Computed values

r2SCAN+rVV10 run on Er2TiS5 (C2/c) finished: D_calc = 5.70 g cm⁻³, energy relative to competing phases = 51 meV/atom
r²SCAN run on MgCdZnO3 (P3m1) finished: D_calc = 5.64 g cm⁻³, energy relative to competing phases = 62 meV/atom, E_coh = 4.02 eV/atom, DOS at E_F = 0.04 per eV per atom
r2SCAN+U run on Cu2NiF8 (P21) finished: D_calc = 4.67 g cm⁻³, energy relative to competing phases = 21 meV/atom
r2SCAN+rVV10 run on Mn2TiGe (Fm-3m) finished: D_calc = 6.93 g cm⁻³, energy relative to competing phases = 151 meV/atom, E_coh = 4.28 eV/atom, DOS at E_F = 0.54 per eV per atom
r²SCAN run on Mg4SiN4 (Cmcm) finished: D_calc = 2.97 g cm⁻³, E_coh = 4.37 eV/atom
r2SCAN+rVV10 run on BaWC2 (P1) finished: D_calc = 7.62 g cm⁻³, energy relative to competing phases = 193 meV/atom, E_coh = 6.48 eV/atom, DOS at E_F = 0.43 per eV per atom
r²SCAN run on SrCu2RhN3 (Pm) finished: D_calc = 5.15 g cm⁻³, energy relative to competing phases = 159 meV/atom, E_coh = 4.33 eV/atom, DOS at E_F = 0.25 per eV per atom
r2SCAN+U run on CoGa2O5 (C2/m) finished: D_calc = 5.43 g cm⁻³, energy relative to competing phases = 104 meV/atom
r²SCAN run on Cs3PrN2 (P-1) finished: D_calc = 2.62 g cm⁻³, energy relative to competing phases = 99 meV/atom, DOS at E_F = 0.50 per eV per atom
r2SCAN+rVV10 run on GeWO5 (I4/mmm) finished: D_calc = 5.59 g cm⁻³, energy relative to competing phases = 360 meV/atom, E_coh = 5.60 eV/atom
r²SCAN run on YPt3In (P-31c) finished: D_calc = 14.02 g cm⁻³, energy relative to competing phases = 173 meV/atom, E_coh = 5.52 eV/atom, DOS at E_F = 0.41 per eV per atom
r2SCAN+U run on CoSc2ZrO6 (Pcca) finished: D_calc = 4.68 g cm⁻³, energy relative to competing phases = 20 meV/atom
r2SCAN+U run on NaV4O8 (C2/m) finished: D_calc = 4.20 g cm⁻³, energy relative to competing phases = 13 meV/atom, DOS at E_F = 0.13 per eV per atom
r²SCAN run on Sc2FeRu (Fm-3m) finished: D_calc = 6.17 g cm⁻³, energy relative to competing phases = 159 meV/atom, E_coh = 5.01 eV/atom, DOS at E_F = 0.62 per eV per atom
optB86b-vdW run on Cu3Te4Cl4 (Cmce) finished: D_calc = 4.77 g cm⁻³, energy relative to competing phases = 72 meV/atom
r²SCAN run on Li6SrIn6Ge6 (R-3m), spin polarisation off finished: D_calc = 5.03 g cm⁻³, E_coh = 2.91 eV/atom, DOS at E_F = 0.165 per eV per atom